DFT results

r²SCAN with HSE06 band edges gives Li on Zn's site in CdZn4O5 (I-4m2) (site 4e at 0 0 0.2) (remark: further charges may be stable) a unpaired electrons (charge 0) of 1 and a unpaired electrons (charge -1) of 0.00.

r²SCAN with HSE06 band edges predicts that a vacant Cs site (Va_Cs) in cesium hydroxide (Pnma, No. 62) (remark: further charges may be stable) has a unpaired electrons (charge 0) of 1 and a unpaired electrons (charge -1) of 0.00.

r²SCAN with HSE06 band edges predicts that a vacant O site (Va_O) in Na₂HfSi₂O₇ (P1̄, No. 2) (site 2i at 0.32 0.78 0.04) has a unpaired electrons (charge +2) of 0.00, a unpaired electrons (charge 0) of 0.00, a unpaired electrons (charge -1) of 1 and a unpaired electrons (charge -2) of 0.00.

r²SCAN with HSE06 band edges predicts that a substitutional Ni impurity at the W site (Ni_W) in high-temperature La₂WO₆ (site 4b at 0.17 0.73 0.99) (remark: further charges may be stable) has a unpaired electrons (charge +2) of 0.00, a unpaired electrons (charge +1) of 3, a unpaired electrons (charge 0) of 0.00, a unpaired electrons (charge -2) of 0.00, a unpaired electrons (charge -3) of 1 and a unpaired electrons (charge -4) of 2.